Simulation summary

Calculations on As substituting for O (site 1 of 4) in Ba2ZnO3 (space group C2/c) (1 in 12) with hybrid DFT (HSE06) (remark: doubtful: it includes the strain energy of another functional's geometry) yield a substitution energy E_sub of 4.8 eV.

With DFT (r2SCAN), we obtain for substitutional Pb on the Zr site in hexagonal Zr2GaN (space group P6_3/mmc) (1 in every 16 substituted) a substitution energy E_sub of 3.7 eV.

With SevenNet-l3i5 (machine-learned potential), we obtain for substitutional Hf on the W site in rhombohedral Ta2W2Mo (space group R-3m) (1 in every 14 substituted) a substitution energy E_sub of 0.7 eV.

Calculations on substitutional W on the Ti site (site 2 of 2) in hexagonal Ti4SnC2P (space group P-6m2) (1 in every 16 substituted) with TM (remark: doubtful: it includes the strain energy of another functional's geometry) yield a substitution energy E_sub of 1.4 eV.

Calculations on substitutional Nb on the Ta site (4-fold site) in triclinic Ta3Si (space group P1) (1 in every 24 substituted) with WC (remark: doubtful: it includes the strain energy of another functional's geometry) yield a substitution energy E_sub of 0.0 eV.

Calculations on Cd substituting for Hg in AgHg2GaTe4 (space group I-42m) (1 in 8) with DFT (r2SCAN) yield a substitution energy E_sub of -0.7 eV.

With hybrid DFT (HSE06), we obtain for substitutional Pb on the Sn site in orthorhombic ZnGa2SnN4 (space group Pmm2) (1 in every 4 substituted) (remark: doubtful: it includes the strain energy of another functional's geometry) a substitution energy E_sub of 2.1 eV.

With r²SCAN+D4, we obtain for substitutional Cd on the Zn site (12-fold site) in tetragonal BaZn6Si2 (space group P4/mmm) (1 in every 24 substituted) a substitution energy E_sub of 0.1 eV.

Calculations on substitutional Zn on the Ta site in D022 TaAl3 (1 in every 9 substituted) with r²SCAN-L (remark: doubtful: it includes the strain energy of another functional's geometry) yield a substitution energy E_sub of 2.4 eV.

With r²SCAN+rVV10, we obtain for Si substituting for Ge (9-fold site) in Sc3Ni4Ge4 (space group Immm) (1 in 12) a substitution energy E_sub of 0.0 eV.

With PET-OMat-S (machine-learned potential), we obtain for Al substituting for Ga in orthorhombic LaGaO3 (space group Pnma) (1 in 8) a substitution energy E_sub of -3.0 eV.

With vdW-DF, we obtain for substitutional Cl on the F site (site 4 of 6) in triclinic MgBi2F12 (space group P-1) (1 in every 24 substituted) (remark: doubtful: it includes the strain energy of another functional's geometry) a substitution energy E_sub of 2.1 eV.

With MACE-MPA-0 (machine-learned potential), we obtain for substitutional Na on the Si site in CaF2-type CoSi2 (1 in every 16 substituted) a substitution energy E_sub of 2.9 eV.

Calculations on substitutional Ti on the Sb site in orthorhombic Cu3SbS4 (space group Pmn2_1) (1 in every 4 substituted) with r²SCAN+SOC (remark: doubtful: it includes the strain energy of another functional's geometry) yield a substitution energy E_sub of -3.7 eV.

With r²SCAN+rVV10, we obtain for Ag substituting for Pb (3-fold site) in Pb3O4 (space group P42/mbc) (1 in 12) a substitution energy E_sub of 3.2 eV.

Calculations on Cd substituting for Al in CoAl2 (space group P4/mmm) (1 in 16) with hybrid DFT (HSE06) yield a substitution energy E_sub of 1.3 eV.

Calculations on substitutional Cu on the Ni site in cubic Nb3Ni (space group Pm-3n) (1 in every 8 substituted) with MACE-MPA-0 (machine-learned potential) yield a substitution energy E_sub of 0.6 eV.

With hybrid DFT (HSE06), we obtain for substitutional Hg on the In site (site 1 of 4) in rhombohedral In4Al3PAs6 (space group R3m) (1 in every 12 substituted) (remark: doubtful: it includes the strain energy of another functional's geometry) a substitution energy E_sub of 1.6 eV.

With DFT (r2SCAN), we obtain for substitutional Ti on the Sc site in monoclinic Sc2V2O7 (space group C2/m) (1 in every 6 substituted) a substitution energy E_sub of 1.7 eV.

Calculations on substitutional Ga on the Si site in cubic Fe2Al3Si (space group Fd-3m) (1 in every 4 substituted) with PET-OMat-S (machine-learned potential) yield a substitution energy E_sub of 1.0 eV.

Calculations on substitutional Co on the Cu site in tetragonal CuO (space group P4_2/mmc) (1 in every 16 substituted) with DFT (r2SCAN) yield a substitution energy E_sub of -1.9 eV.

With PET-OMat-S (machine-learned potential), we obtain for substitutional Te on the I site (4-fold site) in monoclinic EuI2 (space group P2_1/c) (1 in every 16 substituted) a substitution energy E_sub of 0.7 eV.

With DFT (PBEsol), we obtain for substitutional H on the O site (5-fold site) in hexagonal Ba4Ta2O9 (space group P6_3/m) (1 in every 18 substituted) a substitution energy E_sub of 5.2 eV.

Calculations on substitutional Pb on the Sb site (next to 1 Co, 1 Rh and 2 Sb) in rhombohedral RhCo3Sb12 (space group R-3) (1 in every 24 substituted) with hybrid DFT (HSE06) (remark: doubtful) yield a substitution energy E_sub of 1.2 eV.